At the DFT-r2SCAN level, tetragonal CrAu$_{6}$In [P4/mmm, tetragonal] (remark: not the ground state) shows a density of electronic states g(E) within roughly 0.4 eV on either side of the Fermi level of 0.371 states/eV per atom, a spin polarization near E$_{F}$ of 6.81 % and a maximum local spin moment of 4.002 μB.

At the r2SCAN+SOC level, arsenic on the germanium site (AsGe) (site 1 of 3) in orthorhombic La$_{2}$Ni$_{3}$RhGe$_{4}$ [C222, orthorhombic] (1/12 substitution) shows a density of electronic states g(E) within roughly 0.4 eV on either side of the Fermi level of 0.591 states/eV per atom.

At the DFT-PBEsol level, indium on the zinc site (InZn) in rhombohedral Sr$_{3}$CoZnO$_{6}$ [R$\bar{3}$c, rhombohedral] (1/4 substitution) shows a density of electronic states g(E) within roughly 0.4 eV on either side of the Fermi level of 0.351 states/eV per atom, a spin polarization near E$_{F}$ of -69.83 %, a total spin moment m$_{s}$ of the cell of 3 μB and a maximum local spin moment of 0.638 μB.

According to HSE12s, a neutral iridium-on-germanium antisite defect (IrGe) (5-fold site) in monoclinic IrGe$_{2}$ [C2/m, monoclinic] (36 atoms per supercell) has a density of electronic states g(E) within roughly 0.4 eV on either side of the Fermi level of 0.331 states/eV per atom.